monoclinic C19H17BrO2 [P21]
functional: r²SCAN + SOC
spin-orbit-induced spin splitting in the valence band: 1 meV
CB spin splitting: 0.00 meV

triclinic Na2Ni2ZrS4 [P-1]
functional: r2SCAN
me* (DOS): 0.69 m_0
effective density of states at the conduction band edge at room temperature: 1.4e+19 cm⁻³
energy separation to the next conduction band of the same spin: 0.17 eV
valence-band hole effective mass: 0.82 m_0
m*_DOS,h: 4.4 m_0
NV (300 K): 2.3e+20 cm⁻³